crystal & symmetry & case & method & remark & result \\
\hline
MoNiCu & P-6m2, No. 187 & (11-20) face, 6.1 Å film & LDA & - & vacuum work function 5.39 eV \\
WMo2Cr & P4mm, No. 99 & (110) face, 4.3 Å film & PBEsol & - & near-Fermi-level density of states (DOS, window half-width ≈ 0.2 eV) 1.157 states/eV per atom \\
lead oxide (PbO) & P4/nmm, No. 129 & Er-for-Pb substitution, 1 out of 16 & HISS & doubtful: the run may have ended in a false, metastable or unconverged electronic or spin state & net spin magnetization integrated over the cell 2.5 Bohr magnetons; largest on-site spin moment 2.382 Bohr magnetons \\
zirconium pentatelluride & Cmcm, No. 63 & Sc_Zr center, 1 in 6 & vdW-DF-C09 & doubtful: it includes the strain energy of another functional's geometry & ΔE_sub 0.03 eV \\